Computed values

crystal  symmetry  case  method  remark  result
In$_3$Ga$_4$AlAs$_8$  Cm, no. 8  neutral indium self-interstitial, 32-atom cell  DFT (LDA)  -  theoretical occupied-unoccupied gap 0.000 eV
MnGa$_2$O$_4$  I$\bar{4}$, no. 82  neutral vacant gallium site (site 1 of 2), 35-atom cell  DFT-HSE06  -  theoretical occupied-unoccupied gap 0.000 eV; total spin moment m$_s$ of the cell 22 μ_B; maximum spin magnetic moment on a single atom 4.537 μ_B
MgNi2O4  I41/amd  Ca substituting for Mg, 1 in 4  DFT (LDA)  -  theoretical occupied-unoccupied gap 0.000 eV
CdHg$_3$Se$_3$Te  R3m, no. 160  arsenic atom occupying a tellurium lattice site, 1 in 4  DFT-HSE06  -  theoretical occupied-unoccupied gap 0.000 eV
In4Al3As2Sb5  Cm  Pb substituting for In (site 3 of 4), 1 in 12  DFT-HSE06  -  theoretical occupied-unoccupied gap 0.000 eV
PbCdSTe  Pmm2  neutral Cd-on-Te antisite (next to 2 Cd and 4 Pb), 32-atom cell  DFT (LDA)  -  theoretical occupied-unoccupied gap 0.136 eV
rock-salt CdS  Fm$\bar{3}$m, no. 225  -  DFT-PBEsol  -  theoretical occupied-unoccupied gap 0.119 eV
La3MnAlS7  P63  -  DFT-PBEsol  not the ground state  theoretical occupied-unoccupied gap 0.139 eV
Si$_2$GeSn  P$\bar{3}$m1, no. 164  arsenic atom occupying a germanium lattice site, 1 in 8  LAK  -  theoretical occupied-unoccupied gap 0.000 eV
Sb$_2$STe$_2$  Cm, no. 8  phosphorus atom occupying a sulfur lattice site (3-fold site), 1 in 6  HSE06+D3(BJ)  -  theoretical occupied-unoccupied gap 0.000 eV
Ta4Nb11MoAs2P14  Imm2  -  DFT-HSE06  -  theoretical occupied-unoccupied gap 0.000 eV
RaCuB$_2$O$_5$  C2, no. 5  chromium atom occupying a copper lattice site, 1 in 6  PBE0  -  theoretical occupied-unoccupied gap 3.273 eV; total spin moment m$_s$ of the cell 9 μ_B; maximum spin magnetic moment on a single atom 3.197 μ_B